DFT results

According to PBE+D3(BJ), HfSTe (P-6m2, #187) (at the lattice parameters of ReSTe) has a D(E) averaged from about 0.2 eV below to about 0.2 eV above EF of 0.690 states/eV per atom.
According to revPBE, Li4CuMnO4 (P2/m, #10) has a D(E) averaged from about 0.2 eV below to about 0.2 eV above EF of 0.460 states/eV per atom, a spin polarisation of the electronic states near the Fermi level of -31.35 % and a largest atomic spin magnetic moment of 3.080 μB.
At the DFT-PBEsol level, Mn2PdZn (P4/mmm) (+2.4% biaxial strain in the (001) plane) (remark: not the ground state) shows a D(E) averaged from about 0.2 eV below to about 0.2 eV above EF of 0.643 states/eV per atom, an average Fermi velocity of 4.364 10⁵ m/s, a spin polarisation of the electronic states near the Fermi level of -40.25 % and a largest atomic spin magnetic moment of 3.685 μB.
According to WC, Mn2NiCo (C2/m, #12) (P = 7.5 GPa) has a D(E) averaged from about 0.2 eV below to about 0.2 eV above EF of 1.534 states/eV per atom and an average Fermi velocity of 2.591 10⁵ m/s.
At the DFT-PBE level, MgAgAs-type LuAuSn (P = 3 GPa) shows a D(E) averaged from about 0.2 eV below to about 0.2 eV above EF of 0.074 states/eV per atom.
According to DFT-r2SCAN, Mg2CrB6 (P6/mmm, #191) (remark: doubtful) has a D(E) averaged from about 0.2 eV below to about 0.2 eV above EF of 0.254 states/eV per atom.
At the revPBE level, B2 CuZr shows a D(E) averaged from about 0.2 eV below to about 0.2 eV above EF of 1.262 states/eV per atom, an average Fermi velocity of 2.991 10⁵ m/s, a spin polarisation of the electronic states near the Fermi level of -9.15 % and an energy difference ΔE with respect to the Cm phase of 19.37 meV/atom.
According to WC, Co2PtPdSi2 (P-4m2, #115) (uniaxially strained by +4.5% along [001], zero transverse strain) has a D(E) averaged from about 0.2 eV below to about 0.2 eV above EF of 0.566 states/eV per atom.
According to DFT-PBEsol, HfNbTi2Si4 (Pmmm, #47) has a D(E) averaged from about 0.2 eV below to about 0.2 eV above EF of 0.571 states/eV per atom.
According to DFT-PBE, AlY6Li (P-6m2, #187) has a D(E) averaged from about 0.2 eV below to about 0.2 eV above EF of 1.374 states/eV per atom, a Hill-averaged shear modulus GH of 20.83 GPa, an E_VRH of 53.20 GPa, a second-order elastic constant C11 of 67.70 GPa, a second-order elastic constant C12 of 32.30 GPa and a second-order elastic constant C13 of 22.20 GPa.
At the DFT-PBE level, Hf2NbO6 (P-3m1, #164) shows a D(E) averaged from about 0.2 eV below to about 0.2 eV above EF of 0.681 states/eV per atom.
According to DFT-PBE, InCu3O2 (R-3m) (at 7.5 GPa) has a D(E) averaged from about 0.2 eV below to about 0.2 eV above EF of 0.124 states/eV per atom.
At the DFT-r2SCAN level, AgGaSSe (Pm) shows a D(E) averaged from about 0.2 eV below to about 0.2 eV above EF of 0.332 states/eV per atom.
At the DFT-PBE level, Nb2FePt3 (R-3m) (remark: not the ground state) shows a D(E) averaged from about 0.2 eV below to about 0.2 eV above EF of 1.230 states/eV per atom, a spin polarisation of the electronic states near the Fermi level of -11.47 % and a largest atomic spin magnetic moment of 2.618 μB.
According to PW91, TaMoS4 (Cm, #8) has a D(E) averaged from about 0.2 eV below to about 0.2 eV above EF of 0.453 states/eV per atom.
According to WC, Ti2CSn MAX phase (P63/mmc) has a D(E) averaged from about 0.2 eV below to about 0.2 eV above EF of 0.459 states/eV per atom.
At the DFT-PBE level, Hf2InC MAX phase (uniaxially strained by +2.4% along [1-100], zero transverse strain) shows a D(E) averaged from about 0.2 eV below to about 0.2 eV above EF of 0.250 states/eV per atom, a strain-induced change in total energy of 8.494 meV/atom and a uniaxial stress σ (positive in tension) of 6.165 GPa.
According to DFT-r2SCAN, MgZr (R-3m, #166) has a D(E) averaged from about 0.2 eV below to about 0.2 eV above EF of 0.551 states/eV per atom and an average Fermi velocity of 4.471 10⁵ m/s.
According to DFT-PBE, NbAl (P-6m2, #187) has a D(E) averaged from about 0.2 eV below to about 0.2 eV above EF of 0.685 states/eV per atom and an average Fermi velocity of 4.784 10⁵ m/s.
At the DFT (LDA) level, Sr2RuNbO6 (P4/mmm, #123) shows a D(E) averaged from about 0.2 eV below to about 0.2 eV above EF of 0.415 states/eV per atom, a spin polarisation of the electronic states near the Fermi level of -6.38 % and a largest atomic spin magnetic moment of 0.346 μB.
According to DFT-PBEsol, Zr2CSi (Pmmn, #59) (P = 12 GPa) has a D(E) averaged from about 0.2 eV below to about 0.2 eV above EF of 0.273 states/eV per atom.
At the DFT-PBEsol level, Ti2Nb2VN5 (I4mm) (+2% biaxial strain in the (100) plane) shows a D(E) averaged from about 0.2 eV below to about 0.2 eV above EF of 0.521 states/eV per atom and an avg. in-plane stress (+ = tension) of 9.893 GPa.
According to DFT-r2SCAN, V3Si (P6_3/mmc, #194) has a D(E) averaged from about 0.2 eV below to about 0.2 eV above EF of 0.804 states/eV per atom, a spin polarisation of the electronic states near the Fermi level of -21.89 % and a largest atomic spin magnetic moment of 0.322 μB.
At the RPBE level, PtNi3Ge2Si2 (Pm) shows a D(E) averaged from about 0.2 eV below to about 0.2 eV above EF of 0.341 states/eV per atom.